When wurtzite Al0.75Sc0.25N with C on 4.17% of the anion sites and O on 4.17% of the anion sites (stress-free, one quasi-random Al36Sc12C2N44O2 cell) is calculated with r2SCAN meta-GGA, the static dielectric tensor component ε11 = ε22 at constant strain (3 ∥ c) is 9.16 and the static dielectric constant parallel to c at constant strain, ε∥^S is 14.13.
We ran HSE06 hybrid DFT on wurtzite AlN co-doped with Ga (16.7% of cation sites) and La (16.7% of cation sites) (stress-free, one quasi-random Al32Ga8La8N48 cell) and found that its static dielectric tensor component ε11 = ε22 at constant strain (3 ∥ c) is 11.46 and its static dielectric constant parallel to c at constant strain, ε∥^S is 13.23.
When wurtzite GaN with B on 16.7% of the cation sites ((0001) film at -1% biaxial strain, one quasi-random Ga40B8N48 cell) is calculated with DFT-LDA (remark: not checked against measurements), the static dielectric tensor component ε11 = ε22 at constant strain (3 ∥ c) is 9.62 and the static dielectric constant parallel to c at constant strain, ε∥^S is 12.14.
We ran r2SCAN meta-GGA on wurtzite GaN co-doped with Zn (12.5% of cation sites) and Sn (12.5% of cation sites) (stress-free, one quasi-random Ga36Zn6Sn6N48 cell) (remark: not checked against measurements) and found that its static dielectric tensor component ε11 = ε22 at constant strain (3 ∥ c) is 10.70 and its static dielectric constant parallel to c at constant strain, ε∥^S is 12.06.